Simulation summary

P at the [11̄0]-tilt Σ11 (113) symmetric grain boundary in fcc Ir, 1.17 solute atoms per nm² by RPBE (remark: the same calculation in r2SCAN missed its lab check) => segregation energy at the most favorable segregation site, referenced to the lowest-energy bulk Ir site (negative means segregation is favorable) -0.89 eV